HSE06 hybrid DFT predicts that Sr3CoN3 in P63/m has a computed band gap of 1.14 eV. r2SCAN meta-GGA predicts that SrMgB2O5 in P21/c has a ΔH_f of -2.96 eV/atom. HSE06 hybrid DFT gives Ac2MoO6 in I41/acd a computed smallest valence-to-conduction band separation at the same k-point of 4.07 eV. r2SCAN meta-GGA gives Mg2WMo5Se8 in P1 a volume per atom of 20.9 Å³/atom.